Computed values

| crystal | symmetry | system | experiment | method | remark | computed energy band gap [eV] |
|---|---|---|---|---|---|---|
| ordered Ba0.5Sr0.5ZrO3 | Amm2, no. 38 | - | - | HSE06@PBE | - | 5.15 |
| Cs2NaCoF6 | R-3m, no. 166 | - | - | DFT (PBEsol) | doubtful: the gap is so narrow that the bands may be crossed or inverted | 0.05 |
| ordered W0.5Mo0.5 | Cmme, no. 67 | -1.5% biaxial strain in the (001) plane | - | DFT (PBE) | - | 0.00 |
| zinc-blende CdSe | F-43m | - | band gap = 1.7 eV (zincblende, 300 K) | HSE06@PBE | - | 1.33 |
| Mg3Fe3As4 | P-43m, no. 215 | - | - | DFT (PBE) | not the ground state | 0.00 |
| HfO2 | P42/nmc, no. 137 | +4.5% shear strain between [100] and [001] | unstrained HfO2 (phase not stated): band gap = 5.6 eV | HSE06@PBE | - | 6.55 |
| Ta3V8W | R3m, no. 160 | - | - | LAK | - | 0.00 |
| ordered In0.75Ga0.25N | C2/m, no. 12 | +1.6% biaxial strain in the (001) plane | - | DFT-LDA | doubtful: the gap is so narrow that the bands may be crossed or inverted | 0.11 |